First-principles data

## MgTi<sub>2</sub>Sn (space group No. 123), with the lattice vectors of MgSc<sub>2</sub>Sn
WC results
remark: doubtful
net spin moment: 0.00 μB per atom

## La2Cr2O3Se2 (space group I4/mmm)
r²SCAN results
remark: not the ground state
lowest optical-branch frequency at the BZ center (negative for an imaginary mode): 62.62 1/cm

## Fr2AgGaF6 (space group Fm-3m, No. 225), biaxially strained by -0.75% in the (111) plane
HSE03 results
lowest optical-branch frequency at the BZ center (negative for an imaginary mode): 56.74 1/cm

## Cs<sub>2</sub>NaLi<sub>3</sub>F<sub>6</sub> (space group No. 5)
PBEsol results
volume: 14.4 Å³ per atom

## Hf<sub>3</sub>TaP<sub>4</sub> (space group No. 156)
PBEsol+SOC results
electronic density of states near the Fermi level (within about 0.2 eV): 0.341 states/eV per atom

## TaFeIrZn (space group No. 216)
LDA results
remark: without LO-TO splitting
highest-frequency Γ mode without LO–TO splitting: 238 1/cm

## Ti<sub>4</sub>Al<sub>3</sub> (space group No. 191)
TM results
electronic density of states near the Fermi level (within about 0.2 eV): 0.562 states/eV per atom

## Te<sub>4</sub>Sb<sub>3</sub>AsCl<sub>4</sub> (space group No. 8)
r²SCAN+D3(BJ) results
ΔE<sub>f</sub>: -0.46 eV atom⁻¹